DFT results

Al2CS(11-20) surface (R3m, No. 160), 5.2 Å thick film by HSE (remark: doubtful: the step to a band edge, which was taken from another method's bands, may not hold here) -> electron affinity χ 4.13 eV
Ge4SSeTe2 (Pm, No. 6), 2D sheet, 1L by rev-vdW-DF2 -> hole effective mass m_h* harmonically averaged over directions 0.169 m_e